First-principles data

formula, symmetry, system, method, remark, result
Ta3W5, Im-3m, -, PET-OMat-S (machine-learned potential), without LO-TO splitting, highest phonon wavenumber at q = 0 (without LO–TO splitting) 201 cm-1
InAlN2, P-4m2, under 1.5 GPa pressure, GGA-PBEsol, doubtful, static dielectric constant 11